Computed values

amorphous In-Ga-Zn oxide (In:Ga:Zn = 2:3:1), O atom (neighbours Ga at 1.92 Å (which has 5 O), Ga at 1.94 Å (5 O), Zn at 2.03 Å (4 O), In at 2.43 Å (6 O)), defect-free, quenched sample 1, 1 eV broadening, energy scale calibrated to ZnO's measured peak by LAK with a full core hole on r2SCAN geometries (remark: not checked against measurements; a learned potential made the glass) → oxygen K-edge photoabsorption cross section at peak 1 of 4 1.18 Mb, cross section at the 2nd of 4 maxima in the O K-edge NEXAFS 0.57 Mb, σ_peak (O K-edge XAS, peak 3 of 4) 0.60 Mb, cross section at the 4th of 4 maxima in the O K-edge XANES 0.49 Mb
a-InGaZnO4 model prepared by cooling at 270 K/ps, O atom (neighbours In at 2.09 Å (which has 6 O), In at 2.10 Å (5 O), In at 2.30 Å (6 O)), quenched sample #8, defects: none, rearranged to lower energy, broadening: 1 eV, energy calibration: measured ZnO peak by r2SCAN with half a core hole (remark: not checked against measurements; a learned potential made the glass) → oxygen K-edge photoabsorption cross section at peak 1 of 4 1.12 Mb, cross section at the 2nd of 4 maxima in the O K-edge NEXAFS 0.78 Mb, σ_peak (O K-edge XAS, peak 3 of 4) 0.98 Mb, cross section at the 4th of 4 maxima in the O K-edge XANES 0.51 Mb
amorphous InGaZnO_x (In/Ga/Zn molar ratio 1/4/1), O atom (neighbours Ga at 1.88 Å (which has 3 O), Zn at 1.92 Å (4 O), In at 2.09 Å (5 O); 2.92 Å from the defect) at an O vacancy (charge 0; the missing O was bonded to 3 Ga and 1 Zn; nearest metals Ga at 1.4 Å, Ga at 1.8 Å, Ga at 2.4 Å, Zn at 2.5 Å and Ga at 3.7 Å), spectral broadening 1 eV, measured ZnO peak used as the energy calibration standard by LAK with a full core hole on r2SCAN geometries (remark: not checked against measurements; a learned potential made the glass) → oxygen K-edge photoabsorption cross section at peak 1 of 4 0.93 Mb, cross section at the 2nd of 4 maxima in the O K-edge NEXAFS 0.73 Mb, σ_peak (O K-edge XAS, peak 3 of 4) 0.53 Mb, cross section at the 4th of 4 maxima in the O K-edge XANES 0.44 Mb